formula  symmetry  case  functional  remark  result
HfNbTi2O8  Pmmm  neutral O vacancy (next to 2 Nb and 1 Ti), 36-atom cell  LAK  -  density of electronic states g(E) within roughly 0.4 eV on either side of the Fermi level 0.188 states/eV per atom
orthorhombic ordered Rb<sub>0.5</sub>K<sub>0.5</sub>Ag<sub>4</sub>Te<sub>1.5</sub>Se<sub>1.5</sub>  Pmm2  -  r²SCAN  -  density of electronic states g(E) within roughly 0.4 eV on either side of the Fermi level 0.346 states/eV per atom
monoclinic ordered Ta<sub>0.5</sub>Nb<sub>0.5</sub>C  C2/m  substitutional Mo on the Nb site (Mo<sub>Nb</sub>), 25% Mo  WC  -  density of electronic states g(E) within roughly 0.4 eV on either side of the Fermi level 0.307 states/eV per atom
Cu2Mn2AsSb  P4mm  neutral As vacancy, 24-atom cell  GGA-PBEsol  -  density of electronic states g(E) within roughly 0.4 eV on either side of the Fermi level 0.476 states/eV per atom; spin polarization ratio near the Fermi energy 9.84 %; largest local magnetic moment (spin contribution) 3.814 Bohr magnetons
Ti2HfY  #25  -  PW91  -  density of electronic states g(E) within roughly 0.4 eV on either side of the Fermi level 1.337 states/eV per atom
triclinic PbP<sub>6</sub>  P-1  -  GGA-PBEsol  -  density of electronic states g(E) within roughly 0.4 eV on either side of the Fermi level 0.347 states/eV per atom
La2Zn6Ge3  P-62m  -  r²SCAN  -  density of electronic states g(E) within roughly 0.4 eV on either side of the Fermi level 0.151 states/eV per atom
monoclinic HfPt<sub>2</sub>Se<sub>3</sub>S<sub>2</sub>Te  Cm  -  optB88-vdW  doubtful  density of electronic states g(E) within roughly 0.4 eV on either side of the Fermi level 0.198 states/eV per atom
orthorhombic CoNiSi<sub>4</sub>  Pmmn  substitutional Al on the Si site (Al<sub>Si</sub>) (10-fold site), 1 in 16  GGA-PBEsol  -  density of electronic states g(E) within roughly 0.4 eV on either side of the Fermi level 0.227 states/eV per atom
trigonal Ge<sub>3</sub>C<sub>2</sub>S<sub>2</sub>  P3  neutral native C interstitial (C<sub>i</sub>), 28-atom cell  GGA-PBEsol  doubtful: the cells may differ in a second way, such as a distortion that only some of them made, so their differences needn't come from the stated change  density of electronic states g(E) within roughly 0.4 eV on either side of the Fermi level 0.007 states/eV per atom
tetragonal MnFeCo<sub>3</sub>Ni<sub>3</sub>  P-4m2  substitutional Cu on the Co site (Cu<sub>Co</sub>) (next to 4 Co, 4 Fe and 4 Ni), 8.33% Cu  AM05  -  density of electronic states g(E) within roughly 0.4 eV on either side of the Fermi level 1.214 states/eV per atom; spin polarization ratio near the Fermi energy -2.24 %; total spin moment per cell 42.97 Bohr magnetons; largest local magnetic moment (spin contribution) 2.634 Bohr magnetons
monoclinic Mo<sub>2</sub>ZrTi<sub>2</sub>N<sub>5</sub>  C2/m  -  GGA-PBEsol  -  density of electronic states g(E) within roughly 0.4 eV on either side of the Fermi level 0.432 states/eV per atom
Zr<sub>2</sub>InC MAX phase  -  neutral interstitial N atom (N<sub>i</sub>), 32-atom cell  GGA-PBE  -  density of electronic states g(E) within roughly 0.4 eV on either side of the Fermi level 0.357 states/eV per atom
rock-salt zirconium carbide  Fm-3m  substitutional Y on the Zr site (Y<sub>Zr</sub>), 1 in 16  GGA-PBEsol  -  density of electronic states g(E) within roughly 0.4 eV on either side of the Fermi level 0.168 states/eV per atom
monoclinic ordered W<sub>0.6</sub>Mo<sub>0.4</sub>N  Cm  -  r²SCAN  -  density of electronic states g(E) within roughly 0.4 eV on either side of the Fermi level 0.512 states/eV per atom
NbNiAl2  I-4m2  Sn substituting for Al (site 1 of 2), 1 in 18  r²SCAN  -  density of electronic states g(E) within roughly 0.4 eV on either side of the Fermi level 0.804 states/eV per atom